[optB88-vdW//rev-vdW-DF2] reaction IrCp(CO)2(g) + Al(CH3)3(g) + H2(g) → IrAl(s) + CpH(g) + 1/3 C2H2(g) + 2 CO(g) + 7/3 CH4(g) (remark: this method missed its lab check, putting depositions too far uphill): electronic energy change of the reaction, ΔE = -1.13 eV, Gibbs reaction energy at 200 °C, all gases at 1 bar each = -2.56 eV, Gibbs reaction energy at 300 °C, all gases at 1 bar each = -2.87 eV, Gibbs reaction energy at 400 °C, all gases at 1 bar each = -3.16 eV
[optB88-vdW//rev-vdW-DF2] reaction 3 Mo(PF3)6(g) + 2 SiH2I2(g) → Mo3Si(s) + SiI4(g) + 18 PF3(g) + 2 H2(g) (remark: this method missed its lab check, putting depositions too far uphill): electronic energy change of the reaction, ΔE = 8.27 eV, Gibbs reaction energy at 200 °C, all gases at 1 bar each = -5.26 eV, Gibbs reaction energy at 300 °C, all gases at 1 bar each = -7.80 eV, Gibbs reaction energy at 400 °C, all gases at 1 bar each = -10.29 eV
[optB88-vdW//rev-vdW-DF2] reaction Co(EtCp)2(g) + 3 AlH(CH3)2(g) → CoAl(s) + 2 Al(CH3)3(g) + 7/2 CH2CHCCH(g) + 7/2 H2(g) (remark: this method missed its lab check, putting depositions too far uphill): electronic energy change of the reaction, ΔE = 6.89 eV, Gibbs reaction energy at 200 °C, all gases at 1 bar each = 2.53 eV, Gibbs reaction energy at 300 °C, all gases at 1 bar each = 1.76 eV, Gibbs reaction energy at 400 °C, all gases at 1 bar each = 0.98 eV
[RPBE//rev-vdW-DF2] reaction 3 Ir(CH2CHCH2)3(g) + 5 SiH3N(CH3)2(g) → Ir3Si5(s) + 32/3 CH3CHCH2(g) + 5 HCN(g) + 21/2 H2(g) (remark: this method missed its lab check, putting depositions too far uphill): electronic energy change of the reaction, ΔE = -2.34 eV, Gibbs reaction energy at 200 °C, all gases at 1 bar each = -16.58 eV, Gibbs reaction energy at 300 °C, all gases at 1 bar each = -19.20 eV, Gibbs reaction energy at 400 °C, all gases at 1 bar each = -21.81 eV
[optB88-vdW//rev-vdW-DF2] reaction MoO2(acac)2(g) + 2 Si2H6(g) → Mo(s) + 2 CH3CCC(CH3)O(g) + 4 SiO(g) + 7 H2(g), acac: acetylacetonate (remark: this method missed its lab check, putting depositions too far uphill): electronic energy change of the reaction, ΔE = 9.69 eV, Gibbs reaction energy at 200 °C, all gases at 1 bar each = 2.15 eV, Gibbs reaction energy at 300 °C, all gases at 1 bar each = 0.74 eV, Gibbs reaction energy at 400 °C, all gases at 1 bar each = -0.67 eV
[rev-vdW-DF2] reaction 2 MoOCl4(g) + 7/2 SiH4(g) → MoSi2(s) + MoO2Cl2(g) + 3/2 SiCl4(g) + 7 H2(g) (remark: this method missed its lab check, putting depositions too far uphill): electronic energy change of the reaction, ΔE = -5.46 eV, Gibbs reaction energy at 200 °C, all gases at 1 bar each = -7.55 eV, Gibbs reaction energy at 300 °C, all gases at 1 bar each = -7.93 eV, Gibbs reaction energy at 400 °C, all gases at 1 bar each = -8.34 eV
[RPBE//rev-vdW-DF2] the reaction Ru(dmbd)(CO)3(g) + 10 N2O(g) → Ru(s) + 4 CO2(g) + 5 CO(g) + 5 H2(g) + 10 N2(g), dmbd: 2,3-dimethylbutadiene (remark: this method missed its lab check, putting depositions too far uphill): electronic energy change of the reaction, ΔE = -18.08 eV, Gibbs reaction energy at 200 °C, all gases at 1 bar each = -28.42 eV, Gibbs reaction energy at 300 °C, all gases at 1 bar each = -30.24 eV, Gibbs reaction energy at 400 °C, all gases at 1 bar each = -32.07 eV
[RPBE//rev-vdW-DF2] reaction IrF6(g) + (CH3)2NNH2(g) → Ir(s) + 2 HCN(g) + 6 HF(g) (remark: this method missed its lab check, putting depositions too far uphill): electronic energy change of the reaction, ΔE = -3.47 eV, Gibbs reaction energy at 200 °C, all gases at 1 bar each = -8.08 eV, Gibbs reaction energy at 300 °C, all gases at 1 bar each = -8.95 eV, Gibbs reaction energy at 400 °C, all gases at 1 bar each = -9.83 eV
[RPBE//rev-vdW-DF2] reaction Rh(C2H4)2(acac)(g) + 18 O3(g) → Rh(s) + 9 CO2(g) + 11/2 H2(g) + 18 O2(g) + 2 H2O(g), acac: acetylacetonate (remark: this method missed its lab check, putting depositions too far uphill): electronic energy change of the reaction, ΔE = -62.24 eV, Gibbs reaction energy at 200 °C, all gases at 1 bar each = -72.96 eV, Gibbs reaction energy at 300 °C, all gases at 1 bar each = -75.04 eV, Gibbs reaction energy at 400 °C, all gases at 1 bar each = -77.10 eV
[RPBE//rev-vdW-DF2] reaction 13/15 Al3Ta(s) + TaI5(g) → 14/15 Ta2Al(s) + 5/3 AlI3(s) (remark: this method missed its lab check, putting depositions too far uphill): electronic energy change of the reaction, ΔE = -0.88 eV, Gibbs reaction energy at 200 °C, all gases at 1 bar each = -0.06 eV, Gibbs reaction energy at 300 °C, all gases at 1 bar each = 0.09 eV, Gibbs reaction energy at 400 °C, all gases at 1 bar each = 0.24 eV
[r2SCAN+rVV10//rev-vdW-DF2] the reaction NbF5(g) + Si2Cl6(g) + 11/2 H2(g) → NbSi2(s) + 6 HCl(g) + 5 HF(g) (remark: this method missed its lab check, putting depositions too far uphill): electronic energy change of the reaction, ΔE = 7.86 eV, Gibbs reaction energy at 200 °C, all gases at 1 bar each = 5.68 eV, Gibbs reaction energy at 300 °C, all gases at 1 bar each = 5.17 eV, Gibbs reaction energy at 400 °C, all gases at 1 bar each = 4.67 eV
[RPBE//rev-vdW-DF2] reaction TiF4(g) + 5/2 [AlI3]2(g) + 13/2 H2(g) → Al3Ti(s) + 2 AlF2I(g) + 13 HI(g) (remark: this method missed its lab check, putting depositions too far uphill): electronic energy change of the reaction, ΔE = 12.62 eV, Gibbs reaction energy at 200 °C, all gases at 1 bar each = 8.48 eV, Gibbs reaction energy at 300 °C, all gases at 1 bar each = 7.72 eV, Gibbs reaction energy at 400 °C, all gases at 1 bar each = 6.97 eV
[optB88-vdW//rev-vdW-DF2] reaction 4/3 IrAl(s) + IrCp(CO)2(g) → 2/3 Al2O3(s) + 7/3 Ir(s) + 23/4 C(s) + 5/4 CH4(g) (remark: this method missed its lab check, putting depositions too far uphill): electronic energy change of the reaction, ΔE = -8.40 eV, Gibbs reaction energy at 200 °C, all gases at 1 bar each = -7.86 eV, Gibbs reaction energy at 300 °C, all gases at 1 bar each = -7.74 eV, Gibbs reaction energy at 400 °C, all gases at 1 bar each = -7.62 eV
[RPBE//rev-vdW-DF2] reaction Ru(C6H6)(chd)(g) + 1/2 Si2H6(g) → RuSi(s) + 2 C6H6(g) + 5/2 H2(g), chd: 1,3-cyclohexadiene (remark: this method missed its lab check, putting depositions too far uphill): electronic energy change of the reaction, ΔE = -2.60 eV, Gibbs reaction energy at 200 °C, all gases at 1 bar each = -4.63 eV, Gibbs reaction energy at 300 °C, all gases at 1 bar each = -5.00 eV, Gibbs reaction energy at 400 °C, all gases at 1 bar each = -5.36 eV
[rev-vdW-DF2] overall reaction WF6(g) + 10 SiH3Cl(g) = WSi2(s) + 5 SiCl2(g) + 3 SiF2(g) + 15 H2(g) (remark: this method missed its lab check, putting depositions too far uphill): electronic energy change of the reaction, ΔE = 4.69 eV, Gibbs reaction energy at 200 °C, all gases at 1 bar each = -3.37 eV, Gibbs reaction energy at 300 °C, all gases at 1 bar each = -4.86 eV, Gibbs reaction energy at 400 °C, all gases at 1 bar each = -6.37 eV
[optB88-vdW//rev-vdW-DF2] reaction 15 Ni2Si(s) + Ni(iPr-dad)2(g) → Ni31Si12(s) + Si3N4(s) + 8 C(s) + 8 CH4(g), iPr-dad: 1,4-diisopropyl-1,4-diazabutadiene (remark: this method missed its lab check, putting depositions too far uphill): electronic energy change of the reaction, ΔE = -10.22 eV, Gibbs reaction energy at 200 °C, all gases at 1 bar each = -15.02 eV, Gibbs reaction energy at 300 °C, all gases at 1 bar each = -15.88 eV, Gibbs reaction energy at 400 °C, all gases at 1 bar each = -16.72 eV
[RPBE//rev-vdW-DF2] reaction TiCl4(g) + 5/2 SiH4(g) → TiSi2(s) + 1/2 SiCl2(g) + 7/2 H2(g) + 3 HCl(g) (remark: this method missed its lab check, putting depositions too far uphill): electronic energy change of the reaction, ΔE = 3.06 eV, Gibbs reaction energy at 200 °C, all gases at 1 bar each = 1.00 eV, Gibbs reaction energy at 300 °C, all gases at 1 bar each = 0.61 eV, Gibbs reaction energy at 400 °C, all gases at 1 bar each = 0.20 eV
[rev-vdW-DF2] reaction SiH3CH3(g) → SiC(s) + 3 H2(g) (remark: not checked against measurements): electronic energy change of the reaction, ΔE = -0.01 eV, Gibbs reaction energy at 200 °C, all gases at 1 bar each = -1.20 eV, Gibbs reaction energy at 300 °C, all gases at 1 bar each = -1.38 eV, Gibbs reaction energy at 400 °C, all gases at 1 bar each = -1.57 eV
[optB88-vdW//rev-vdW-DF2] the reaction WF6(g) + 3/2 SiH2Cl2(g) → W(s) + 3/2 SiF4(g) + 3 HCl(g) (remark: this method missed its lab check, putting depositions too far uphill): electronic energy change of the reaction, ΔE = -2.33 eV, Gibbs reaction energy at 200 °C, all gases at 1 bar each = -3.50 eV, Gibbs reaction energy at 300 °C, all gases at 1 bar each = -3.73 eV, Gibbs reaction energy at 400 °C, all gases at 1 bar each = -3.97 eV
[r2SCAN+rVV10//rev-vdW-DF2] reaction 2 TaCl5(g) + 13/2 [AlH(CH3)2]2(g) → Ta2Al(s) + 5 Al(CH3)3(g) + 4 Al(CH3)2Cl(g) + 3 Al(CH3)Cl2(g) + 13/2 H2(g) (remark: this method missed its lab check, putting depositions too far uphill): electronic energy change of the reaction, ΔE = 0.48 eV, Gibbs reaction energy at 200 °C, all gases at 1 bar each = -7.11 eV, Gibbs reaction energy at 300 °C, all gases at 1 bar each = -8.57 eV, Gibbs reaction energy at 400 °C, all gases at 1 bar each = -10.04 eV
[r2SCAN+rVV10//rev-vdW-DF2] the reaction Rh(CH2CHCH2)3(g) + Al(C2H5)3(g) → RhAl(s) + 5/2 CH3CHCH2(g) + 15/4 C2H4(g) (remark: this method missed its lab check, putting depositions too far uphill): electronic energy change of the reaction, ΔE = -0.95 eV, Gibbs reaction energy at 200 °C, all gases at 1 bar each = -4.29 eV, Gibbs reaction energy at 300 °C, all gases at 1 bar each = -4.93 eV, Gibbs reaction energy at 400 °C, all gases at 1 bar each = -5.56 eV
[RPBE//rev-vdW-DF2] reaction 5/2 Mo(s) + CH3OH(g) → Mo2C(s) + 1/2 MoO2(s) + 2 H2(g) (remark: not checked against measurements): electronic energy change of the reaction, ΔE = -0.63 eV, Gibbs reaction energy at 200 °C, all gases at 1 bar each = -1.35 eV, Gibbs reaction energy at 300 °C, all gases at 1 bar each = -1.41 eV, Gibbs reaction energy at 400 °C, all gases at 1 bar each = -1.48 eV
[optB88-vdW//rev-vdW-DF2] reaction 2 Ni(CH2CHCH2)Cp(g) + 1/2 Si2Cl6(g) + 11/10 H2(g) → Ni2Si(s) + 16/5 CpH(g) + 3 HCl(g) (remark: this method missed its lab check, putting depositions too far uphill): electronic energy change of the reaction, ΔE = 0.38 eV, Gibbs reaction energy at 200 °C, all gases at 1 bar each = -1.52 eV, Gibbs reaction energy at 300 °C, all gases at 1 bar each = -1.89 eV, Gibbs reaction energy at 400 °C, all gases at 1 bar each = -2.25 eV
[rev-vdW-DF2] reaction 7/3 IrAl(s) + IrCl(CO)3(g) → Al2O3(s) + 1/3 AlCl3(s) + 10/3 Ir(s) + 3 C(s) (remark: this method missed its lab check, putting depositions too far uphill): electronic energy change of the reaction, ΔE = -9.24 eV, Gibbs reaction energy at 200 °C, all gases at 1 bar each = -7.57 eV, Gibbs reaction energy at 300 °C, all gases at 1 bar each = -7.24 eV, Gibbs reaction energy at 400 °C, all gases at 1 bar each = -6.91 eV